DFT results

| Formula | Space group | Case | Method | Remark | Result |
|---|---|---|---|---|---|
| C5Cl3MnO5Sn | P2_1/c, No. 14 | biaxial ε∥ = +2%, (001) plane | r2SCAN+rVV10 | doubtful | direction-averaged hole mass mh (harmonic mean) 8.369 m_0 |
| Ag4SiGeS6 | P1, No. 1 | - | MS2 | doubtful | direction-averaged hole mass mh (harmonic mean) 1.529 m_0 |
| C6H5BrN2 | P-1, No. 2 | at a pressure of 1 GPa | DFT-LDA | doubtful | direction-averaged hole mass mh (harmonic mean) 3.436 m_0 |
| MgSnO3 | Cmcm, No. 63 | - | WC | - | direction-averaged hole mass mh (harmonic mean) 1.845 m_0 |
| WSSe | P3m1, No. 156 | - | HSE06+D3 | doubtful | direction-averaged hole mass mh (harmonic mean) 0.803 m_0 |
| C16H28N2S2Zn | C2 | - | rev-vdW-DF2 | - | direction-averaged hole mass mh (harmonic mean) 2.505 m_0 |
| wollastonite-type CaGeO3 | - | (001) biaxial strain, ε∥ = +2.4%, ε⊥ = 0 | DFT (PBEsol) | doubtful | direction-averaged hole mass mh (harmonic mean) 6.104 m_0 |
| CsRbLi2Br4 | Imm2, No. 44 | sheared by +2.4% between the [100] and [010] axes | vdW-DF-C09 | doubtful | direction-averaged hole mass mh (harmonic mean) 1.035 m_0 |
| K5HBr4 | R-3m | - | DFT (r2SCAN) | - | direction-averaged hole mass mh (harmonic mean) 6.067 m_0 |
| C10H4N2S2 | P21/c | +1% biaxial strain in the (010) plane | r2SCAN+D3(BJ) | - | direction-averaged hole mass mh (harmonic mean) 2.694 m_0 |
| RbNiO6I | P312, No. 149 | - | revTPSS | doubtful | direction-averaged hole mass mh (harmonic mean) 4.256 m_0 |
| OsO4 | I-42m, No. 121 | at a pressure of 1 GPa | rSCAN | doubtful | direction-averaged hole mass mh (harmonic mean) 4.720 m_0 |
| PbHfO3 | P4mm | - | DFT (r2SCAN) | doubtful | direction-averaged hole mass mh (harmonic mean) 0.589 m_0 |
| ScBiS3 | R3c, No. 161 | biaxial ε∥ = -1%, (0001) plane | SCAN+rVV10 | - | direction-averaged hole mass mh (harmonic mean) 0.981 m_0 |
| Ag2SiO3 | P212121 | +0.75% biaxial strain in the (001) plane | DFT (PBEsol) | - | direction-averaged hole mass mh (harmonic mean) 1.613 m_0; total energy per atom referenced to zero strain 0.245 meV per atom; average of the two in-plane principal stresses (tension taken as positive) 0.539 GPa |
| Sr3Sc2O6 | I4/mmm, No. 139 | sheared by +2.25% between the [100] and [001] axes | optB88-vdW | - | direction-averaged hole mass mh (harmonic mean) 1.290 m_0; total energy per atom referenced to zero strain 1.162 meV per atom; tangential stress 1.100 GPa |
| NaInHfF6 | P312, No. 149 | biaxial ε∥ = +1%, (10-10) plane | hybrid DFT (HSE06) | doubtful | direction-averaged hole mass mh (harmonic mean) 2.018 m_0 |
| CH7Ga3O | P-1, No. 2 | biaxial ε∥ = -3.6%, (010) plane | TASK | - | direction-averaged hole mass mh (harmonic mean) 1.115 m_0 |
| Zn2PN3 | Cmc21 | +2.4% uniaxial strain along [100], other dimensions held | hybrid DFT (HSE06) | doubtful | direction-averaged hole mass mh (harmonic mean) 0.832 m_0 |
| Al2TeO6 | P-31m, No. 162 | biaxial ε∥ = -3%, (11-20) plane | DFT (r2SCAN) | - | direction-averaged hole mass mh (harmonic mean) 0.999 m_0; total energy per atom referenced to zero strain 29.84 meV per atom; average of the two in-plane principal stresses (tension taken as positive) -17.69 GPa |
| LaSH | P-6m2, No. 187 | at a pressure of 9 GPa | DFT (PBEsol) | - | direction-averaged hole mass mh (harmonic mean) 0.380 m_0 |
| K2CO3 | P21/m | - | DFT (r2SCAN) | doubtful | direction-averaged hole mass mh (harmonic mean) 7.541 m_0 |
| Na2H4InO4Cl | P4/nmm, No. 129 | - | DFT (r2SCAN) | doubtful | direction-averaged hole mass mh (harmonic mean) 6.064 m_0 |
| SrZrSbPO8 | Cm, No. 8 | - | DFT (r2SCAN) | doubtful | direction-averaged hole mass mh (harmonic mean) 4.270 m_0 |